According to DFT (PBEsol), NbTi₃Si₄ [Pmmm, #47] (-1.2% equibiaxial strain in (001)) has a longest distance from Si to its first shell of neighbours of 2.890 Å and a strain normal to the (001) plane of 1.190 %.
At the DFT (PBEsol) level, Pt6CoNiSi8 [Cm] (+3% biaxial strain in the (001) plane) shows a longest distance from Si to its first shell of neighbours of 2.956 Å and a strain normal to the (001) plane of -2.416 %.
According to DFT (PBE), ScVSi₂ [Pmn2₁, #31] has a longest distance from Si to its first shell of neighbours of 2.981 Å.
At the DFT (PBEsol) level, SiSn [Cm, #8] (+3% equibiaxial strain in (001)) (remark: doubtful) shows a longest distance from Si to its first shell of neighbours of 3.253 Å.